With r²SCAN, we obtain for the (101) facet of AgAu4Ni (space group P4/mmm, tetragonal) (11.1 Å thick layer) a ⟨dNN⟩ of 2.707 Å, a z_max − z_min of the slab's atomic positions of 10.33 Å and a closest atom–atom distance of 2.564 Å.

With HSE, we obtain for Co3CsO6 (space group C2/m, monoclinic) a computed band gap of 0.00 eV.

Calculations on NbV3O10 (space group Pm) with PET-OMAD-S+D3(BJ) (machine-learned potential) yield an incompressibility of 103 GPa.

Calculations on a neutral missing iron atom in Fe3NiZr2 (space group P6_3/mmc, hexagonal) (simulation box of 36 atoms) with GGA-PBEsol (remark: doubtful) yield a maximum host-atom displacement of 0.046 Å.

Calculations on the (100) facet of InTi (space group Pmma, orthorhombic) (9.7 Å thick layer) with PBEsol+DMFT yield a largest persistent d-electron local moment in the paramagnet of 0.800 Bohr magnetons, a max. d-shell μ_inst of 1.808 Bohr magnetons and a quasiparticle mass enhancement of 1.721.

With r²SCAN, we obtain for a neutral S vacancy (next to 1 Mg and 3 Zn) in MgZn3S2Se2 (space group R3m) (32-atom cell) a computed maximum bandgap in the neighbourhood of the Fermi energy of 2.160 eV and a computed energy of the lowest unoccupied state relative to the highest occupied state of 2.160 eV.

With PET-MAD-S 1.6 (machine-learned potential), we obtain for N substituting for C in YScCS (space group P63mc) (1 in 8) an energy of substitution of -2.79 eV.

Calculations on Ca3CuIn3Si2 (space group P-62m) with r²SCAN+D3(BJ) (remark: doubtful: it includes the strain energy of another functional's geometry) yield a ΔHf of -0.49 eV atom⁻¹.

Calculations on EuInZn (space group Imm2, orthorhombic) with GGA-PBEsol yield an atomic volume of 23.8 Å³/atom.

With SOGGA, we obtain for a neutral missing manganese atom (8-fold site) in Mn3Ti2W (space group P4/mmm, tetragonal) (simulation box of 24 atoms) a DOS within ~0.4 eV of EF of 0.791 states/eV per atom, an electron spin polarization in an energy window around EF of -14.06 %, a M_tot per cell of 1.28 Bohr magnetons and a maximum local spin moment of 1.107 Bohr magnetons.

With r²SCAN+SOC, we obtain for a neutral missing selenium atom (site 3 of 4) in Pt3Se8Ti (space group P-3m1, trigonal) (simulation box of 36 atoms) a DOS within ~0.4 eV of EF of 0.291 states/eV per atom.

Calculations on vanadium-site titanium in N3Sr2V (space group C2/c, monoclinic) (1/4 substitution) with GGA-PBEsol yield an energy of substitution of 1.19 eV.

Calculations on a neutral missing iron atom in Co3Fe (space group R-3m, rhombohedral) (simulation box of 36 atoms) with BEEF-vdW yield a DOS within ~0.4 eV of EF of 1.080 states/eV per atom, an electron spin polarization in an energy window around EF of -62.78 % and a maximum local spin moment of 2.533 Bohr magnetons.

Calculations on a neutral missing titanium atom in Al2Ti (space group I4/mmm, tetragonal) (27-atom cell, Ti-rich growth conditions) with MACE-MPA-0 (machine-learned potential) (remark: doubtful: it relaxed to a cell whose proportions differ from the given one's by over 8%) yield a formation enthalpy of 1.59 eV.

With r²SCAN, we obtain for Ge4Si9C (space group Cm) a computed band gap of 0.00 eV.

Calculations on the (110) facet of Ga2GeS (space group I-42d, tetragonal) (4.0 Å thick layer) with HSE yield a computed band gap of 2.08 eV.